{"formula": "YInAl2", "sg": "P4/mmm, tetragonal", "xc": "r2SCAN meta-GGA", "field gradient Vzz (Y) [×10²¹ V/m²]": -0.86, "field gradient's asymmetry (Y)": 0.00, "field gradient Vzz (In) [×10²¹ V/m²]": 10.2, "field gradient's asymmetry (In)": 0.00, "quadrupole coupling size (In) [MHz]": 190, "highest NQR line (In) [MHz]": 31.6}
{"formula": "Mg5Pt2Ag", "sg": "Pbam, orthorhombic", "xc": "r2SCAN meta-GGA", "mean Bader charge (Mg) [e]": 1.54, "mean Bader charge (Pt) [e]": -2.89, "mean Bader charge (Ag) [e]": -1.93}
{"formula": "Y2TaRu5B2", "sg": "P4/mbm, tetragonal", "xc": "r2SCAN meta-GGA", "colour CIELAB (L*)": 75, "colour CIELAB (a*)": -3, "colour CIELAB (b*)": -3, "colour CIELAB (C*)": 4}
{"formula": "Ag5MnCl12", "sg": "C2/m, monoclinic", "xc": "r2SCAN+rVV10", "volume [Å³ per atom]": 23.1}
{"formula": "CaIr2Zn3", "sg": "P6/mmm, hexagonal", "xc": "r2SCAN meta-GGA", "volume [Å³ per atom]": 17.1}
{"formula": "Y4Rh2Ir", "sg": "R-3m, rhombohedral", "xc": "r2SCAN meta-GGA", "wavelength (dip in reflectance) [nm]": 400, "reflectance (dip in reflectance) [%]": 37}
{"formula": "La3InB", "sg": "Pm-3m, cubic", "xc": "r2SCAN meta-GGA", "reflectance (450 nm) [%]": 51, "reflectance (550 nm) [%]": 52, "reflectance (633 nm) [%]": 55, "reflectance (650 nm) [%]": 54}
{"formula": "C22H30MgO10", "sg": "P-1", "xc": "r2SCAN+rVV10", "electrons per atom (filled shells, H 1s)": 0.6, "band centre from the valence band top (filled shells, H 1s) [eV]": -4.87, "electrons per atom (filled shells, C 2p)": 2.7, "band centre from the valence band top (filled shells, C 2p) [eV]": -4.78, "electrons per atom (filled shells, O 2p)": 4.8, "band centre from the valence band top (filled shells, O 2p) [eV]": -3.61}
{"formula": "ZnInCrSe4", "sg": "Imma, orthorhombic", "xc": "r2SCAN shifted to the HSE06 gap", "refractive index at long wavelengths": 2.92, "electronic permittivity": 8.54, "refractive index at 589 nm": 3.55, "birefringence at long wavelengths": 0.050, "birefringence at 589 nm": 0.043, "onset of direct absorption at 1 per μm [eV]": 1.89}
{"formula": "Pd3Pt2Ag3", "sg": "Immm", "xc": "r2SCAN meta-GGA", "colour CIELAB (L*)": 84, "colour CIELAB (a*)": 0.00, "colour CIELAB (b*)": 5, "colour CIELAB (C*)": 5}
{"formula": "Zr15N16", "sg": "P-1, triclinic", "xc": "r2SCAN meta-GGA", "elastic constant (C24) [GPa]": -0.2, "elastic constant (C25) [GPa]": 1.9, "elastic constant (C26) [GPa]": 33.2, "elastic constant (C34) [GPa]": 12.7, "elastic constant (C35) [GPa]": -27.4, "elastic constant (C36) [GPa]": -12.5}
{"formula": "YBiTe3", "sg": "P21/m, monoclinic", "xc": "r2SCAN+rVV10 shifted to the HSE06 gap", "refractive index at long wavelengths": 3.44, "electronic permittivity": 11.8, "refractive index at 589 nm": 4.70, "birefringence at long wavelengths": 0.239, "birefringence at 589 nm": 0.595, "onset of direct absorption at 1 per μm [eV]": 1.76}
{"formula": "NaMn3V4O12", "sg": "C2/m, monoclinic", "xc": "r2SCAN meta-GGA", "Curie temperature [K]": 489, "mean field temperature [K]": 692, "Curie Weiss temperature [K]": 183, "magnon bandwidth [meV]": 553}
{"formula": "Pb4HgSe5", "sg": "I4/mmm, tetragonal", "xc": "r2SCAN+rVV10", "band centre from the Fermi level (filled shells, Se 4p) [eV]": -2.48}
{"formula": "Zr2TaCu6", "sg": "P6/mmm", "xc": "r2SCAN meta-GGA", "interband ε2 (0.5 eV)": 41, "interband ε2 (0.75 eV)": 31, "interband ε2 (1 eV)": 26, "interband ε2 (1.25 eV)": 26, "interband ε2 (1.5 eV)": 40, "interband ε2 (2 eV)": 40}
{"formula": "Y3Ag4Al2", "sg": "C2/m", "xc": "r2SCAN meta-GGA", "shear modulus [GPa]": 34.2, "Young's modulus [GPa]": 89.4, "Poisson ratio": 0.31, "density [g/cm³]": 6.38, "hydrostatic bulk modulus [GPa]": 74.4, "universal anisotropy index": 0.31}